{"compound": "tetragonal hafnium titanium platinum antimonide Hf2TiPt4Sb4", "space_group": "I-42m", "method": "r²SCAN", "rms displacement at 298 K (Sb, c) [Å]": 0.071, "rms displacement at 298 K (Sb, perpendicular to c) [Å]": 0.071}
{"compound": "MoN", "space_group": "P63/mmc", "method": "r²SCAN", "nearest neighbours (Mo–N) [Å]": 2.14}